Calculated properties

[r2SCAN+rVV10] BaMg2P2 in P-3m1: electron density of states mass = 1.3 m_e, effective density of conduction states at 300 K = 3.7e+19 per cm³, distance to the next conduction band = 1.87 eV, hole mass = 0.70 m_e, hole density of states mass = 1.7 m_e, effective density of valence states at 300 K = 5.6e+19 per cm³
[r2SCAN shifted to the HSE06 gap] Zn2NI in Pnma: onset of direct absorption at 1 per μm = 3.18 eV, calculated onset above band gap = 0.25 eV, onset of direct absorption at 10 per μm = 4.17 eV, direct absorption at 589 nm = 0.00 per μm, efficiency of an ideal solar cell 0.5 μm thick by direct absorption = 3.1 %
[r2SCAN] Sc7As2Te2 in Imm2: interband ε2 (3 eV) = 7.9, interband ε2 (5 eV) = 8.5
[r2SCAN + spin-orbit coupling] Rb3Ca2Br2Cl5 in I4/mmm: r2SCAN gap with the coupling = 5.27 eV